Calculations on SrAg2SnS2Se2 (C2) with DFT (PBEsol) yield a cell volume per atom of 24.5 Å^3/atom.
Calculations on BaAgCuSe2 (#67) with r2SCAN+SOC yield a cell volume per atom of 24.5 Å^3/atom.
With SevenNet-0 (machine-learned potential), we obtain for Ti3W5O16 (#1) (remark: doubtful: it relaxed to a cell whose proportions differ from the given one's by over 8%) a cell volume per atom of 11.0 Å^3/atom.
Calculations on PdAg2F5 (#15) with SevenNet-l3i5+D3(BJ) (machine-learned potential) yield a cell volume per atom of 14.6 Å^3/atom.